First-principles data

Task: estimate the B2GP-PLYP-D3(BJ)//ωB97X-D3(BJ) result for the gas-phase dissociative electron attachment e⁻ + HfCl3(OiPr) → HfCl2(OiPr) + Cl⁻ (remark: not checked against measurements).
Answer: thermochemical threshold energy at 0 K 1.83 eV

Q: What does RPBE//rev-vdW-DF2 give for the reaction CH3C(CH)OH* → CH3C(CH)O* + H* on Ni/Si-terminated NiSi(111)?
A: The activation barrier from the adsorbed reactant is 0.74 eV.

Q: What does ωB97M-V//ωB97X-D3(BJ) give for gaseous GeHMe2Cl (name: chlorodimethylgermane)?
A: The Cl 3p share of the orbital emptied by vertical ionization is 48 %, the C 2p share of the orbital emptied by vertical ionization is 38 %, the Ge 4p share of the orbital emptied by vertical ionization is 6 % and the root-mean-square radius of the orbital emptied by vertical ionization is 2.0 Å.

Q: What does r²SCAN+rVV10 give for the reaction SiH3CH3(g) → SiH2CH3* + H* (dissociative adsorption) at the two atoms of one dimer (bare Si and bare Si) on clean Si(001)-2×1 with one C atom just underneath the site (2.36 nm² surface cell)?
A: The Si-Si distance at the transition state (a bond that the reaction forms) is 3.02 Å, the H-Si distance at the transition state (a bond that the reaction forms) is 1.60 Å, the Si-H distance at the transition state (a bond that the reaction breaks) is 1.70 Å and the lower bound on the transition state's imaginary frequency is 162 cm-1.

Task: estimate the HSE06-D3(BJ)//r²SCAN+rVV10 result for the reaction SiH2CH3* + H* → SiH2* + CH4(g) (elimination from an adsorbed fragment; the group's CH3 leaves with the other site's H) at the two atoms of one dimer (Si-SiH2CH3 and Si-H) on otherwise H-covered Si(001)-2×1 (2.36 nm² cell) (remark: not checked against measurements; the path's product lies well above the lowest).
Answer: reaction energy (to the separated products) 2.28 eV, reaction energy (to the adsorbed products, before desorption) 2.15 eV and desorption energy of the gaseous product 0.13 eV

Q: What does DFT-LDA give for wurtzite AlN with Zn on 12.5% of the cation sites and Zr on 12.5% of the cation sites (stress-free, one quasi-random Al36Zn6Zr6N48 cell, uniform polarization reversal through the layered hexagonal structure) (remark: the same calculation in r2SCAN+rVV10 missed its lab check; real films switch at far lower fields)?
A: The intrinsic coercive field from the path's steepest slope (forward) is 18.6 MV/cm and the intrinsic coercive field from the path's steepest slope (backward) is 18.9 MV/cm.

Task: estimate the rev-vdW-DF2 result for the reaction PH3* → PH2* + H* on Si-terminated tetragonal MoSi2(112) (remark: this method missed its lab check; the saddle has no imaginary mode on a rigid slab).
Answer: activation barrier from the adsorbed reactant 0.14 eV and energy of the transition state relative to the gas-phase reactant -0.47 eV

Q: What does ωB97X-D3(BJ) give for gaseous ZnEtI⁻ (doublet, anion of: ethyliodozinc)?
A: The Hirshfeld charge on the Zn atom is -0.02 e, the Hirshfeld charge on the ethyl ligand is -0.42 e, the Hirshfeld charge on the I atom is -0.55 e, the Hirshfeld spin population on the Zn atom is 0.73, the Hirshfeld spin population on the ethyl ligand is 0.17 and the Hirshfeld spin population on the I atom is 0.10.

Task: estimate the RPBE on r²SCAN geometries result for Ag_Ni in nickel monoaluminide (NiAl) (space group Pm-3m) (Δμi ≤ 0 and vacancy E_f ≥ 0 as the only bounds on the rich limits, no limits from other compounds) (remark: not checked against measurements).
Answer: solution energy (Ni-rich, Ag from bulk Ag) 1.68 eV and solution energy (Al-rich, Ag from bulk Ag) 0.64 eV

Q: What does HSE06 on r²SCAN+rVV10 geometries give for wurtzite Al0.67Sc0.33N with Ga on 8.33% of the cation sites ((0001) film at -3% biaxial strain, one quasi-random Al28Sc16Ga4N48 cell, uniform polarization reversal through the layered hexagonal structure)?
A: The calculated band gap (at the transition state) is 2.87 eV.

Task: estimate the HISS result for O_i in a-In-Zn-O (In:Zn = 1:1) (peroxide dumbbell when relaxed at charge 0, O–Zn 2.12 Å and O–In 2.19 Å at one end, O–In 2.25/2.34/2.55 Å at the other) (remark: a learned potential made the glass; not checked against measurements, and a related check on crystals missed; one site in one model; includes a lasting rearrangement of the glass).
Answer: transition level below conduction band (0/-2) 0.81 eV and transition level above valence band (0/-2) 2.04 eV

Q: What does harmonic transition-state theory on optB88-vdW//rev-vdW-DF2 give for the surface reaction Al(Me-amd)(CH3)(ads) → Al(Me-amd)(ads) + CH3(ads) on RhAl(110) (Al/Rh termination) (Me-amd: N,N'-dimethylacetamidinate) (remark: the same calculation in rev-vdW-DF2 missed its lab check on barriers)?
A: The log10 of the forward rate constant in s⁻¹ (200 °C) is 5.1, the log10 of the forward rate constant in s⁻¹ (300 °C) is 6.6, the log10 of the forward rate constant in s⁻¹ (400 °C) is 7.6 and the log10 of the backward rate constant in s⁻¹ (300 °C, per site at unit coverages) is 7.6.